crystal	system	theory	electron affinity χ [eV]
CaTe	slab cut parallel to the (110) plane, about 9 Å thick	DFT-PBEsol	2.94